We ran DFT-r2SCAN on substitutional C on the N site (next to 6 Mo) in hexagonal Mo3CrN4 [P-6m2] (1 in 16) (remark: doubtful) and found that its density of states within about 0.4 eV of the Fermi energy is 0.504 states/eV per atom.